DFT results

1. Ru2CoNiAl4 in No. 139, (1 0 0) surface, d_slab = 8.3 Å: hybrid DFT (HSE06) N(E) within ~0.2 eV of EF 0.394 states/eV per atom
2. PdCu3Ga3 in No. 176, (0001) surface, d_slab = 4.2 Å: DFT (PBEsol) N(E) within ~0.2 eV of EF 0.422 states/eV per atom
3. YScSi in No. 139: MS1 N(E) within ~0.2 eV of EF 1.080 states/eV per atom
4. PtSbAs in P21/c, (100) surface, 12.5 Å film: DFT (PBEsol) N(E) within ~0.2 eV of EF 0.304 states/eV per atom
5. Hf3Cu in No. 123, (1 1 0) surface, d_slab = 11.0 Å: r²SCAN+rVV10 N(E) within ~0.2 eV of EF 1.136 states/eV per atom
6. ReOF2 in No. 12, two-dimensional (2D) nanosheet, number of layers: 1: HISS (remark: doubtful: the run may have ended in a false, metastable or unconverged electronic or spin state) N(E) within ~0.2 eV of EF 0.231 states/eV per atom
7. Ta5W in P4/mmm, (110) surface, 9.2 Å film: DFT (r2SCAN) (remark: doubtful) N(E) within ~0.2 eV of EF 0.918 states/eV per atom
8. HoPd2Si2 in No. 139: DFT (PBEsol) (remark: doubtful) N(E) within ~0.2 eV of EF 3.807 states/eV per atom, electron spin polarization in an energy window around EF -85.29 %
9. Ti3Ru in Fm-3m, (110) surface, 11.0 Å film: DFT (r2SCAN) N(E) within ~0.2 eV of EF 0.838 states/eV per atom, electron spin polarization in an energy window around EF 11.32 %, highest spin moment of any atom 1.402 μ_B
10. CaPtSn in No. 189: DFT (r2SCAN) N(E) within ~0.2 eV of EF 0.389 states/eV per atom
11. ScZnIn in No. 186, (11-20) surface, d_slab = 4.5 Å: BEEF-vdW N(E) within ~0.2 eV of EF 0.816 states/eV per atom
12. CaNiO3 in No. 140: DFT (r2SCAN) N(E) within ~0.2 eV of EF 0.684 states/eV per atom, highest spin moment of any atom 0.359 μ_B
13. Ta3W2Mo2 in No. 2, (1 0 0) surface, d_slab = 8.1 Å: hybrid DFT (HSE06) N(E) within ~0.2 eV of EF 0.607 states/eV per atom
14. V11Ru in No. 71, (0 0 1) surface, d_slab = 12.5 Å: r²SCAN+SOC N(E) within ~0.2 eV of EF 1.259 states/eV per atom
15. ScHfRhCo in F-43m, (110) surface, 4.5 Å film: optB86b-vdW N(E) within ~0.2 eV of EF 0.825 states/eV per atom, highest spin moment of any atom 0.000 μ_B
16. Ba2Au6AgZn in No. 12, (0 1 0) surface, d_slab = 13.8 Å: DFT-LDA N(E) within ~0.2 eV of EF 0.329 states/eV per atom